We ran DFT (PBEsol) on monoclinic CaCdMgO$_{3}$ in C2/m and found that its one-third of the trace of the high-frequency dielectric tensor is 3.953 and its mean long-wavelength refractive index is 1.988.

We ran DFT (PBEsol) on tetragonal TiZrSi$_{2}$O$_{8}$ in P-4m2 and found that its one-third of the trace of the high-frequency dielectric tensor is 2.454.

When zinc(II) selenide (ZnSe) is calculated with DFT (PBEsol) (remark: doubtful), the one-third of the trace of the high-frequency dielectric tensor is 7.447. As measured, it has an electronic permittivity of 5.7.

When zinc-blende AlP in F-43m is calculated with DFT-LDA, the one-third of the trace of the high-frequency dielectric tensor is 8.368, the mean long-wavelength refractive index is 2.893 and the signed birefringence (n$_{ε}$ − n$_{ω}$) is 0.000. As measured, AlP (F-43m) has an electronic permittivity of 7.5 (300 K) and a refractive index of 3 (zincblende, at 500 nm).

When tetragonal MoV$_{2}$TiO$_{10}$ in P4mm is calculated with DFT (PBE) (remark: doubtful), the one-third of the trace of the high-frequency dielectric tensor is 5.185 and the mean long-wavelength refractive index is 2.277.

We ran DFT (PBEsol) on monoclinic potassium aurate (KAuO$_{2}$) in P2$_{1}$/c (remark: doubtful) and found that its one-third of the trace of the high-frequency dielectric tensor is 5.417 and its mean long-wavelength refractive index is 2.327.

When Ba2TiHfO6 in Fm-3m is calculated with DFT (PBEsol), the one-third of the trace of the high-frequency dielectric tensor is 5.553, the mean long-wavelength refractive index is 2.356 and the signed birefringence (n$_{ε}$ − n$_{ω}$) is 0.000.

When LuBiAl2O6 in R3 is calculated with DFT (PBE), the one-third of the trace of the high-frequency dielectric tensor is 5.153, the mean long-wavelength refractive index is 2.270 and the signed birefringence (n$_{ε}$ − n$_{ω}$) is -0.017.

We ran r2SCAN meta-GGA on rhombohedral SnZn$_{3}$MgSiO$_{8}$ in R3m and found that its one-third of the trace of the high-frequency dielectric tensor is 3.858, its mean long-wavelength refractive index is 1.964 and its signed birefringence (n$_{ε}$ − n$_{ω}$) is 0.019.

We ran DFT (PBEsol) on Mg4SnSiO8 in F-43m and found that its one-third of the trace of the high-frequency dielectric tensor is 3.394, its mean long-wavelength refractive index is 1.842 and its signed birefringence (n$_{ε}$ − n$_{ω}$) is 0.000.

When monoclinic Ga$_{5}$AlP$_{3}$As$_{3}$ in Cm is calculated with DFT (PBEsol) (remark: doubtful), the one-third of the trace of the high-frequency dielectric tensor is 11.39 and the mean long-wavelength refractive index is 3.375.

When tetragonal InKSe$_{2}$ in I-42d is calculated with DFT (PBE), the one-third of the trace of the high-frequency dielectric tensor is 5.179 and the mean long-wavelength refractive index is 2.276.

When monoclinic Al$_{3}$GaInAs$_{5}$ in Cm is calculated with DFT (PBEsol) (remark: doubtful), the one-third of the trace of the high-frequency dielectric tensor is 11.33 and the mean long-wavelength refractive index is 3.366.

When Rb2SnBr2Cl4 in I4/mmm is calculated with DFT (PBEsol), the one-third of the trace of the high-frequency dielectric tensor is 3.159 and the mean long-wavelength refractive index is 1.777.

We ran DFT (PBE) on rhombohedral Ge$_{3}$SnSi$_{2}$N$_{8}$ in R-3m (remark: doubtful) and found that its one-third of the trace of the high-frequency dielectric tensor is 6.649 and its mean long-wavelength refractive index is 2.579.

When trigonal NiLiO$_{6}$I in P312 is calculated with DFT (PBE) (remark: doubtful), the one-third of the trace of the high-frequency dielectric tensor is 6.405 and the mean long-wavelength refractive index is 2.531.